Computed values

## C2TiZr2 [C2/m], neutral vacancy on the Zr sublattice (V_Zr) (5-fold site), 30 atoms per supercell, pure elements as reference
r2SCAN results
formation energy E_f: 7.11 eV

## CaMg5Se6 [C2/m], neutral vacancy on the Mg sublattice (V_Mg) (site 1 of 3), 36 atoms per supercell, pure elements as reference
LDA results
remark: doubtful: it includes the strain energy of another functional's geometry
formation energy E_f: 4.67 eV

## GaGeLaZn2 [P4/nmm], neutral vacancy on the Ga sublattice (V_Ga), 40 atoms per supercell, pure elements as reference
optB86b-vdW results
remark: doubtful: it includes the strain energy of another functional's geometry
formation energy E_f: 1.24 eV

## AgSrTe3V [P21/m], neutral vanadium on the Ag site, 24 atoms per supercell, pure elements as reference
HSE06 results
remark: doubtful: it includes the strain energy of another functional's geometry
formation energy E_f: -1.22 eV